* La2AlNiO6 in P4/mmm, -1% biaxial strain in the (001) plane: SevenNet-0 (machine-learned potential) volume 11.3 Å³ per atom
* YScGa4N6 in Cm, No. 8, under biaxial strain of +1.2% in the (001) plane: rev-vdW-DF2 mean electron effective mass 0.41 electron masses